Computed values

compound  symmetry  system  method  remark  result
Ta₄GeSn₃  #215  -  AM05  doubtful  D(E) averaged from about 0.2 eV below to about 0.2 eV above EF 1.047 states/eV per atom
VSTe  P3m1  -  LDA (VWN)  -  D(E) averaged from about 0.2 eV below to about 0.2 eV above EF 0.798 states/eV per atom; spin polarization near EF -0.84 %; maximum site-projected spin moment 0.805 μB
SnPt₂Se₆  #164  (0001) biaxial strain, ε = +0.5%  r2SCAN+D3(BJ)+SOC  -  D(E) averaged from about 0.2 eV below to about 0.2 eV above EF 0.092 states/eV per atom; energy relative to the unstrained structure 0.592 meV per atom; average in-plane stress (σxx + σyy)/2 (tensile > 0) 0.788 GPa
Ag7Al  Fm-3m  -  HSE06  -  D(E) averaged from about 0.2 eV below to about 0.2 eV above EF 0.167 states/eV per atom
Hf4CN3  Cmmm  on the lattice of Ti4CN3  AM05  -  D(E) averaged from about 0.2 eV below to about 0.2 eV above EF 0.220 states/eV per atom
Mg6AgGa  I4/mmm  -  PBEsol  -  D(E) averaged from about 0.2 eV below to about 0.2 eV above EF 0.346 states/eV per atom; GH 20.58 GPa; Hill Young's modulus EH 53.59 GPa; second-order elastic constant C11 75.08 GPa; second-order elastic constant C12 20.95 GPa; second-order elastic constant C13 39.16 GPa
PdCu₄Sb  #216  shear strain of +1.12% between the [001] and [110] directions  PBEsol  -  D(E) averaged from about 0.2 eV below to about 0.2 eV above EF 0.395 states/eV per atom; energy relative to the unstrained structure 0.239 meV per atom; shear stress σs 0.523 GPa
Ti₂NiAu  #99  (100) biaxial strain, ε = +1.2%  LDA  -  D(E) averaged from about 0.2 eV below to about 0.2 eV above EF 0.712 states/eV per atom; average vF 3.023 10⁵ m/s; energy relative to the unstrained structure 2.501 meV per atom; average in-plane stress (σxx + σyy)/2 (tensile > 0) 2.335 GPa
LaAuZnAs₂  #156  -  r²SCAN  -  D(E) averaged from about 0.2 eV below to about 0.2 eV above EF 0.045 states/eV per atom
Pt6InGe  I-42m  -  PBEsol  -  D(E) averaged from about 0.2 eV below to about 0.2 eV above EF 0.512 states/eV per atom
TiTa4  R-3m  -3.6% biaxial strain in the (0001) plane, other dimensions held  HISS  -  D(E) averaged from about 0.2 eV below to about 0.2 eV above EF 0.945 states/eV per atom; energy relative to the unstrained structure 74.92 meV per atom; average in-plane stress (σxx + σyy)/2 (tensile > 0) -20.05 GPa
Ti₂CuPd₅  #139  -  TASK  -  D(E) averaged from about 0.2 eV below to about 0.2 eV above EF 0.653 states/eV per atom; spin polarization near EF 90.39 %; maximum site-projected spin moment 0.662 μB
TiTa₂Mo  #225  -  PBEsol  -  D(E) averaged from about 0.2 eV below to about 0.2 eV above EF 1.440 states/eV per atom; average vF 4.603 10⁵ m/s; GH 62.04 GPa; Hill Young's modulus EH 168.7 GPa; second-order elastic constant C11 284.6 GPa; second-order elastic constant C12 158.2 GPa
Mg₃Zr₂  #166  -  LDA  -  D(E) averaged from about 0.2 eV below to about 0.2 eV above EF 0.804 states/eV per atom
IrGe  P213  -  r2SCAN-L  -  D(E) averaged from about 0.2 eV below to about 0.2 eV above EF 0.205 states/eV per atom
NbRuSi  #107  -  TM  -  D(E) averaged from about 0.2 eV below to about 0.2 eV above EF 0.619 states/eV per atom; average vF 3.807 10⁵ m/s